First-principles data

Task: estimate the PET-MAD, on structures that it relaxed and DFT didn't result for the (111) surface of CaOs2B2 [Fddd] (remark: on (111), nearest to B and Os).
Answer: barrier to splitting gaseous N2 by a learned potential, which relaxed the structures 0.06 eV, barrier to splitting adsorbed N2 by a learned potential, which relaxed the structures 1.72 eV, transition-state energy for splitting N2 by a learned potential, which relaxed the structures 0.06 eV and energy of N2's fragments side by side by a learned potential, which relaxed the structures -1.79 eV

Task: estimate the PET-MAD (on structures that it relaxed, not DFT) result for the (10-11) surface of CaRu6P4 [P-6m2].
Answer: barrier to splitting gaseous N2 by a learned potential, which relaxed the structures 0.09 eV and barrier to splitting adsorbed N2 by a learned potential, which relaxed the structures 1.33 eV